First-principles data

formula; space group; system; theory; remark; DOS near E_F (about ±0.2 eV) [states/eV per atom]; largest atomic spin magnetic moment [μB]; largest single-atom μ_orb (magnitude) [μB]
UNi2As2 (100); P4/nmm; 4.1 Å thick layer; PBEsol+SOC; doubtful; 1.647; 1.110; 1.253